Pd_Ti substitutional defect in amorphous Ru50Ti50 (mean over sites) was studied in PBEsol on r2SCAN geometries (remark: the same calculation in r2SCAN missed its lab check; a learned potential made the glass; only 1 site gave a value; sites were chosen for an easy hop of the host's atom), where its activation energy of the vacancy hop relative to Ti's own (barrier difference less binding) equals 0.02 eV.